| Crystal | System | Functional | Remark | Length of the new Si-Si bond in the product [angstrom] |
|---|---|---|---|---|
| H-terminated Si<sub>0.5</sub>Ge<sub>0.5</sub>(100)-(2×1) (one H per dimer atom) | reaction Si-H* + Si3H8 → Si-SiH(SiH3)2* + H2, 1.22 nm² surface unit cell | r²SCAN+rVV10 | one random arrangement of the alloy | 2.35 |